Calculated properties

When hexagonal tantalum niobium carbide (Ta5NbC6) (space group P-62m, hexagonal) is calculated with r2SCAN meta-GGA, the E_f is -0.24 eV/atom. We ran MS1 on trigonal AcHgO6I (space group P312, trigonal) and found that its E_f is -1.33 eV/atom. When monoclinic titanium molybdenum carbide (Ti2MoC) (space group C2/m, monoclinic) is calculated with HSE06 hybrid DFT, the E_f is -0.46 eV/atom. We ran WC on Zr4B2TeSe (space group P-6m2) (remark: doubtful: it includes the strain energy of another functional's geometry) and found that its E_f is -1.04 eV/atom. When orthorhombic In3AlP3As (space group Amm2, orthorhombic) is calculated with PET-MAD-S 1.6 (machine-learned potential), the E_f is -0.44 eV/atom. When monoclinic In2Se2BrI (space group Cm, monoclinic) is calculated with DFT-LDA (remark: doubtful: it relaxed to a cell whose proportions differ from the given one's by over 8%), the E_f is -0.73 eV/atom. When monoclinic cadmium magnesium zinc telluride (CdMgZnTe3) (space group Cc, monoclinic) is calculated with PBEsol+D3, the E_f is -0.42 eV/atom. When vacancy-ordered double perovskite Cs2RuBr6 is calculated with r2SCAN meta-GGA, the E_f is -1.33 eV/atom.